DFT results

According to PBEsol + Landauer transport, Mn_Co substitutional defect at the Σ9 (221)/[1-10] symmetric tilt GB in fluorite CoSi2 (0.79 solute atoms per nm²) (remark: the same calculation in r2SCAN missed its lab check on pure metals' clean boundaries; a lower, rearranged form isn't counted; what a magnetic solute adds depends strongly on the functional; the functionals differ on the solute's moment; may not be converged; its magnetic state is unsure) has a specific resistance of one spin channel alone (spin up) of 3.44 fΩ m² and a specific resistance of one spin channel alone (spin down) of 3.33 fΩ m².

According to LDA + Landauer transport, the fcc Rh Σ9 (114)[1-10] symmetrical tilt grain boundary containing Mn (substituting for Rh, 3.26 solute atoms per nm²) (remark: the same calculation in r2SCAN missed its lab check on pure metals' clean boundaries; what a magnetic solute adds depends strongly on the functional; may not be converged) has a specific resistance of one spin channel alone (spin up) of 1.05 fΩ m² and a specific resistance of one spin channel alone (spin down) of 1.14 fΩ m².